DFT results

- RhSi (No. 62), interstitial bromine (Br_i), competing low-energy geometry, Br_Si plus the kicked-out Si in an off-lattice position, Br coordination: 6 Rh + 3 Si, d(Br–nearest ideal Si site) = 0.09 Å: r2SCAN Br Bader charge -0.26 e, V_Bader(Br) 17.5 Å3